Formula & Space group & System & Functional & Result \\
\hline
ordered Hf$_{0.25}$Ti$_{0.75}$Si & No. 6 & - & DFT (PBEsol) & lattice parameter along the a axis 5.036 Å; unit-cell parameter b 3.654 Å; c lattice constant 6.565 Å \\
ErYFe$_4$ & No. 216 & - & DFT (PBE) & lattice parameter along the a axis 7.233 Å \\
InGa2P2Sb & I-4m2 & - & DFT (PBEsol) & lattice parameter along the a axis 4.104 Å; c lattice constant 17.46 Å \\
bixbyite In$_2$O$_3$ & - & Cd replacing In (site 2 of 2), substitution level 1/16 & DFT (PBE) & lattice parameter along the a axis 10.32 Å; average distance from the dopant site to its 6 nearest neighbors 2.296 Å; per-atom volume change ΔV/V$_0$ 0.574 % \\
ordered Ga$_{0.75}$Al$_{0.25}$Te$_{0.125}$Se$_{0.875}$ & No. 156 & Si replacing Al (site 2 of 2), 25% Si-doped & PBE+D3(BJ) & lattice parameter along the a axis 3.821 Å; c lattice constant 31.91 Å; average distance from the dopant site to its 4 nearest neighbors 2.412 Å; per-atom volume change ΔV/V$_0$ -0.070 % \\
ordered InSe$_{0.5}$S$_{0.5}$ & No. 187 & Cl replacing Se, substitution level 1/8 & PBE+D3(BJ) & lattice parameter along the a axis 3.959 Å; c lattice constant 16.36 Å; average distance from the dopant site to its 3 nearest neighbors 2.739 Å; per-atom volume change ΔV/V$_0$ 0.138 % \\
WMo & Cmmm & - & DFT (PBEsol) & lattice parameter along the a axis 3.146 Å; unit-cell parameter b 4.443 Å; c lattice constant 13.32 Å; mass density 14.97 g/cm³; ⟨d$_{NN}$⟩ 2.715 Å; smallest interatomic separation 2.710 Å \\
FeCo$_2$Pt & No. 12 & Ni replacing Co, 8.33% Ni-doped & DFT-LDA & lattice parameter along the a axis 8.323 Å; unit-cell parameter b 2.581 Å; c lattice constant 4.397 Å; average distance from the dopant site to its 12 nearest neighbors 2.545 Å; per-atom volume change ΔV/V$_0$ -0.039 % \\